| Compound | Symmetry | System | Functional | Remark | Result |
|---|---|---|---|---|---|
| BaAs$_{3}$ | P2$_{1}$/c, no. 14 | (110) face, 9.9-Å-thick slab | r2SCAN+D3(BJ)-ATM | - | calculated band gap 0.00 eV |
| HfFeCo$_{4}$ | F$\bar{4}$3m, no. 216 | neutral Fe on the Hf site, calculated in a cell of 24 atoms | r²SCAN | - | electronic DOS in a window of about ±0.4 eV centered on the Fermi energy 0.910 states/eV per atom; spin polarization ratio near the Fermi energy -60.79 %; total magnetic moment per cell 39.45 Bohr magnetons; highest spin moment of any atom 3.127 Bohr magnetons |
| InGa$_{7}$P$_{8}$ | Amm2, no. 38 | Se on the P site (site 3 of 4), 1 in every 16 substituted | r²SCAN | - | a-axis length 7.827 Å; lattice constant b 7.907 Å; unit cell dimension c 10.95 Å; average of the 4 shortest interatomic distances from the doping site 2.543 Å; relative change in volume per atom 1.342 % |
| Pd5Se2 | C2/c | (001) surface, 10.9 Å film | r²SCAN | - | electronic DOS in a window of about ±0.2 eV centered on the Fermi energy 0.424 states/eV per atom |
| NbPt$_{6}$Ni$_{2}$ | C2/m, no. 12 | (100) face, 16.5-Å-thick slab | HSE12s | doubtful: it includes the strain energy of another functional's geometry | γ$_{surf}$ 1.77 J/m^2 |
| BaLaMn$_{2}$S$_{5}$ | P4/mmm, no. 123 | neutral La vacancy, calculated in a cell of 36 atoms | r²SCAN | not the ground state | average displacement of first-nearest-neighbor atoms away from the defect site 0.193 Å; greatest distance moved by any host atom 0.367 Å |
| CdCoC$_{2}$O$_{6}$ | R$\bar{3}$, no. 148 | - | LC-ωPBE | - | calculated HOMO-LUMO energy gap ΔE$_{HL}$ 10.02 eV; highest spin moment of any atom 2.708 Bohr magnetons |
| U$_{4}$Sb$_{4}$BiAs$_{3}$ | I$\bar{4}$2m, no. 121 | - | PET-OMat-S (machine-learned potential) | - | polycrystalline transverse sound velocity 1.824 km/s; Θ$_{D}$ (elastic) 206.8 K |
| Ca$_{2}$BiSb$_{2}$ | C2/m, no. 12 | - | mBEEF | - | electronic DOS in a window of about ±0.4 eV centered on the Fermi energy 0.405 states/eV per atom |
| Sn$_{2}$HfF$_{8}$ | - | neutral F vacancy (site 3 of 3) in a sheet, calculated in a cell of 33 atoms | r²SCAN | doubtful | E$_{vac}$ − E$_{VBM}$ 4.50 eV |
| In$_{2}$Ga$_{2}$BAs$_{5}$ | Cm, no. 8 | - | MACE-MPA-0 (machine-learned potential) | - | ΔH$_{f}$ -0.10 eV atom⁻¹ |
| HfZr$_{3}$N$_{4}$ | P$\bar{6}$m2, no. 187 | - | BEEF-vdW | - | electronic DOS in a window of about ±0.4 eV centered on the Fermi energy 0.280 states/eV per atom |
| Na$_{2}$GaAlO$_{4}$ | I$\bar{4}$, no. 82 | - | r²SCAN | doubtful | directionally averaged hole effective mass (harmonic mean) 2.928 m_e |
| CuAuInAlTe$_{4}$ | C2, no. 5 | - | HSE06 | - | cell volume per atom 30.2 Å3/atom |
| AuGaTe2 | Ibam | sheet, 2 layers | rev-vdW-DF2 | - | E$_{vac}$ − E$_{VBM}$ 5.20 eV |
| W$_{2}$Mo$_{2}$S$_{5}$Te$_{3}$ | Pm, no. 6 | neutral Te vacancy (site 2 of 3), calculated in a cell of 24 atoms | r2SCAN+rVV10 | - | average displacement of first-nearest-neighbor atoms away from the defect site -0.070 Å; greatest distance moved by any host atom 0.084 Å |